Relaxed structures from a DFT study of these cases:
- bulk wurtzite Ga0.67Sc0.33N; ordered alloy with zigzag chains of the rarer cation, stress-free
- bulk hcp Zr; stress-free
- a shorted capacitor of wurtzite Ga0.67Sc0.33N (0001) between Zr(0001) electrodes; 8 cation planes thick, ordered alloy with zigzag chains of the rarer cation, hcp Zr strained to fit the film, single domain

They can include metastable forms, forms that only their symmetry keeps from distorting, and reference structures, such as a clean host or a free molecule. Many lattices were held, and may come from another functional. Learned potentials proposed many of the starting structures, and made any amorphous part.

A periodic stack of film and electrode (16 Ga, 24 N, 8 Sc and 12 Zr atoms), relaxed in r2SCAN+rVV10 with its third lattice vector free:
60
Lattice="5.7246 0 0 -2.8623 4.9581 0 2.0682 -1.6961 30.3298" pbc="T T T"
Sc 5.584 0.03 0.057
N 2.913 1.72 1.819
N 0.055 3.205 1.798
N 5.66 -0.01 2.159
Sc 1.989 -0.019 2.525
Ga 4.743 1.71 2.518
Ga 1.88 3.23 2.514
N 4.665 1.771 4.449
N 1.801 3.164 4.448
N 1.993 -0.014 4.631
Sc 5.638 -0.013 4.997
Ga 2.85 1.685 5.135
Ga -0.011 3.248 5.139
N 5.597 -0.014 7.126
N 2.922 1.756 7.064
N 0.059 3.173 7.066
Sc 1.93 -0.014 7.586
Ga 4.751 1.661 7.714
Ga 1.889 3.268 7.714
N 1.984 -0.012 9.68
N 4.688 1.737 9.665
N 1.827 3.196 9.663
Sc 5.691 -0.013 10.235
Ga 2.836 1.643 10.286
Ga -0.023 3.292 10.285
N 2.872 1.688 12.242
N 0.016 3.252 12.242
N 5.659 -0.008 12.343
Ga 4.741 1.675 12.822
Ga 1.883 3.267 12.835
Sc 1.908 -0.01 13.026
N 4.672 1.747 14.745
N 1.822 3.221 14.768
N 1.849 -0.008 15.245
Sc 5.419 0.025 15.567
Ga 2.881 1.791 15.583
Ga 0.023 3.165 15.565
Sc 1.971 -0.03 17.58
Ga 3.675 2.023 18.009
Ga 0.666 2.699 17.983
N 1.093 -0.073 19.393
Zr 4.846 -0.066 20.021
Zr 1.936 1.611 20.348
Zr -0.926 3.218 20.347
N 3.875 1.533 21.523
N 1.008 3.28 21.525
Zr 3.036 -0.079 22.805
Zr 0.023 1.595 22.781
Zr 2.89 3.205 22.77
Zr 4.87 -0.089 25.392
Zr 1.891 1.587 25.416
Zr -0.867 3.276 25.422
N 1.022 3.245 26.612
N 1.036 -0.076 26.684
Zr 2.956 -0.13 27.945
Zr 0.231 1.58 28.022
Zr 2.825 3.347 27.964
N 3.743 -1.646 29.464
Ga 2.275 1.692 30.143
Ga 5.036 -0.027 30.163
